DFT results

Calculations on the reaction SiH2Cl2 → SiH2Cl* + Cl* (dissociative adsorption) on bare wurtzite ZnO(10-10) (1.34 nm² cell) with r2SCAN+rVV10 (remark: the path is probably at a poor site; charges from the smooth valence density) yield a total Bader charge of the atoms that came from the gas (with the products adsorbed) of 0.23 e.

With r2SCAN+rVV10, we obtain for the etch step (*N)2SiF2 + CHF3(g) → (*N)SiF3 + *N(CHF2) (CHF3 breaking the Si-N back bond; once the site has reacted with 1 HF; the site also has a dative bond to *NH2) on β-Si3N4(0001) surface with 6.0 F atoms and 6.0 NH groups per nm² (lateral cell size: 1.50 nm²) (remark: charges from the smooth valence density) a total Bader charge of the atoms that came from the gas (at the transition state) of -0.22 e and a total Bader charge of the atoms that came from the gas (with the products adsorbed) of -0.54 e.